Calculated properties

We ran r²SCAN on HSE06 geometries on manganese at the tin position in tetragonal rutile O2Sn (charge -1, spin 2, about C2h symmetry, nucleus: Mn with 6 O at 1.95 to 2.12 Å, part of the defect and with the most spin) and found that its Voronoi spin population of the atom is 3.758 electrons. When an O atom (neighbours Ga at 1.85 Å (which has 4 O), Zn at 1.87 Å (4 O), In at 2.21 Å (5 O)) in a-In–Ga–Zn–O with cation ratio In:Ga:Zn = 2:1:3 (sample 1, generated by quenching, no defect introduced, smeared by 1 eV, energy axis anchored to the peak position measured for ZnO) is calculated with r²SCAN with a full core hole (remark: not checked against measurements; a learned potential made the glass), the maximum cross-section σ_max of the 1st of 2 O K-edge absorption peaks is 0.78 Mb and the X-ray absorption cross-section σ at the 2nd of 2 O K-edge peaks is 0.90 Mb. When a free-standing 1.3 nm thick (0001) film of TaN (P-6m2) (9 atomic layers, both faces Ta-terminated, with 6.7 H atoms/nm² adsorbed in an ordered layer on the top face, 300 K, current along [1-100]) is calculated with r2SCAN (remark: not checked against measurements; a slightly lower magnetic state may exist), the ballistic conductance per unit width for a Fermi level shift of -0.2 eV is 6.97 G₀/nm, the ballistic conductance per unit width for a Fermi level shift of -0.1 eV is 5.98 G₀/nm, the ballistic conductance per unit width for a Fermi level shift of +0.1 eV is 4.23 G₀/nm and the ballistic conductance per unit width for a Fermi level shift of +0.2 eV is 4.05 G₀/nm. When C on O's site next to Ti on Hf's site in monoclinic HfO2 (P21/c) (charge +1, spin 1/2, on the O site with 3 Hf at a mean 2.08 Å, about C1 symmetry, nucleus: Hf with 6 O at 2.04 to 2.24 Å and 1 C at 2.36 Å, 2.36 Å from the atom with the most spin) is calculated with PBEsol on HSE06 geometries (remark: this charge is never the stable one), the Voronoi spin population of the atom is 0.012 electrons. We ran PBEsol on HSE06 geometries on a pair made of gallium at the indium position and carbon at the oxygen position in bixbyite In2O3 (Ia-3, No. 206) (charge +3, spin 1/2, on the In site with 6 O at a mean 2.19 Å, about C1 symmetry, nucleus: In with 5 O at 2.08 to 2.19 Å, 4.11 Å from the atom with the most spin) (remark: probably depends on the cell's size; the isotropic part lacks core polarization) and found that its isotropic hyperfine coupling constant a_iso for ¹¹⁵In is 399 MHz and its b(¹¹⁵In) (A∥ = a + 2b) is 4.53 MHz. We ran PBEsol on HSE06 geometries on potassium at the gallium position in monoclinic Ga2O3 (charge -1, spin 1/2, on the Ga site with 6 O at a mean 2.00 Å, about C1 symmetry, nucleus: Ga with 6 O at 1.94 to 2.08 Å, 4.13 Å from the atom with the most spin) (remark: this charge is never the stable one) and found that its ⁶⁹Ga quadrupole coupling constant is 10.6 MHz and its Voronoi spin population of the atom is 0.001 electrons. We ran LAK on r²SCAN geometries on an In atom (with a share of the trapped electrons; neighbours O at 2.18, 2.24, 2.25 and 2.36 Å; nearest metal In at 3.08 Å; 1.6 Å from the defect) at an O vacancy holding one H (charge -1; as H on metal; the missing O was bonded to 2 In and 2 Ga; nearest metals In at 1.6 Å, In at 2.0 Å, Ga at 2.2 Å, Ga at 3.0 Å and Ga at 3.3 Å) in indium gallium oxide (amorphous, 2 In per 1 Ga) (remark: such values missed their lab check, which had only other elements; a learned potential made the glass; it may ionize in a larger cell; metals trap two of the electrons, and in HSE06 such forms are almost never as stable as charge +1; includes a lasting rearrangement of the glass) and found that its ¹¹⁵In quadrupole coupling C_Q (eQV_zz/h) is -171 MHz and its quadrupole asymmetry parameter η is 0.49. When a PKA on the Si sublattice of O2Si (α-quartz structure, PKA coordinated by 4 O, 180-atom supercell, T = 0 K, recoil direction ~3° from [11-20] and 56° from the direction to a bonded neighbor, impact parameter 0.3 Å to the Si atom 4.9 Å ahead) is calculated with r²SCAN molecular dynamics, the maximum excursion d_max of the primary knock-on atom (PKA) following a recoil of 11.9 eV is 1.56 angstrom, the maximum excursion d_max of the primary knock-on atom (PKA) following a recoil of 14.3 eV is 1.86 angstrom, the maximum excursion d_max of the primary knock-on atom (PKA) following a recoil of 17.2 eV is 2.03 angstrom, the maximum excursion d_max of the primary knock-on atom (PKA) following a recoil of 20.6 eV is 2.31 angstrom, the maximum excursion d_max of the primary knock-on atom (PKA) following a recoil of 24.8 eV is 2.72 angstrom and the maximum excursion d_max of the primary knock-on atom (PKA) following a recoil of 29.7 eV is 3.29 angstrom. We ran DD-RSH-CAM on selenium at the oxygen position in ordered Hf0.5Zr0.5O2 (Cmmm, No. 65) (at the 4j Wyckoff position with 2 Hf and 1 Zr nearest neighbors at an average distance of 2.10 Å) and found that its r_min(Se–O), charge state q = +6 is 1.65 angstrom, its distance of the Se atom from the lattice site, charge +6 is 1.75 angstrom, its r_min(Se–O), charge state q = +4 is 1.73 angstrom, its distance of the Se atom from the lattice site, charge +4 is 1.68 angstrom, its r_min(Se–Zr), charge state q = 0 is 2.50 angstrom and its distance of the Se atom from the lattice site, charge 0 is 0.70 angstrom. When an adsorbed Cl atom on the Si-terminated NiSi2(111) surface precovered with 5.2 CH3/nm² (1.15 nm² surface supercell) is calculated with r²SCAN+rVV10//rev-vdW-DF2 (remark: the same calculation in rev-vdW-DF2 missed its lab check on clean surfaces), the ΔE_ads (negative for stable adsorption) is -3.66 eV and the change in adsorption energy relative to the clean surface (positive = weaker binding) is 0.02 eV. When Mg on Ti's site in Ti2CN (I41/amd) (an ordered alloy) is calculated with optB86b-vdW on r²SCAN geometries (remark: not checked against measurements), the solution energy of Mg relative to bulk Mg and bulk Ti is 2.64 eV. When a pair made of magnesium at the boron position and carbon at the boron position in h-BN (P6_3/mmc, No. 194) (at the measured lattice, charge +1, spin 1/2, about C1 symmetry, nucleus: B with 3 N at 1.43 to 1.46 Å, 1.43 Å from the atom with the most spin) is calculated with HSE06, the e²qQ/h for ¹¹B is 3.62 MHz, the η is 0.13, the Voronoi spin population of the atom is 0.009 electrons, the l = 0 projected spin population in the atom's PAW sphere is -0.001 electrons and the integrated p spin density inside the atomic PAW sphere is 0.002 electrons. When selenium at the nitrogen position in 2H-AlN (charge 0, spin 1/2, about Cs symmetry, nucleus: Al with 4 N at 1.86 to 1.90 Å, 4.96 Å from the atom with the most spin, mean of 2 alike) is calculated with r²SCAN on HSE06 geometries (remark: the sign means little, as η is near 1), the ²⁷Al quadrupolar coupling constant is 2.25 MHz. We ran r2SCAN on a pair made of oxygen at the selenium position and chlorine at the selenium position in 2H-Se2W (2H polytype, at the measured lattice, charge 0, Cs symmetry, local vibrational mode: the highest of 4, mainly a stretch of W-O) and found that its wave number within the harmonic approximation is 511 cm-1, its harmonic vibrational frequency (72-site supercell, single k-point) is 511 cm-1 and its harmonic frequency ω with the defect oxygen atom labeled as ¹⁸O instead of ¹⁶O is 483 cm-1. We ran r2SCAN on an In atom (bonded to 6 O; 3.70 Å from the defect) at an O vacancy with one H 2.9 Å away (charge -1; as H on metal; the missing O was bonded to 2 Ga and 1 Zn; the metals nearest to the vacant site are In at 2.1 Å, In at 2.1 Å, Zn at 2.2 Å, Zn at 3.3 Å and Ga at 3.4 Å) in a-In–Ga–Zn–O with cation ratio In:Ga:Zn = 2:1:2 (remark: such values missed their lab check, which had only other elements; a learned potential made the glass; it may ionize in a larger cell; metals trap two of the electrons, and in HSE06 such forms are almost never as stable as charge +1; includes a lasting rearrangement of the glass) and found that its ¹¹⁵In quadrupole coupling C_Q (eQV_zz/h) is -188 MHz and its quadrupole asymmetry parameter η is 0.47. When indium diffusion by exchange with a vacancy in AlNi (Pm-3m, No. 221) (starting from In_Ni + V_Ni, lowest-energy pair with In moved to the Al site) is calculated with RPBE on r²SCAN geometries (remark: the same calculation in r2SCAN missed its lab check; an upper bound), the extrinsic diffusion activation energy (fixed vacancy concentration) is 2.04 eV.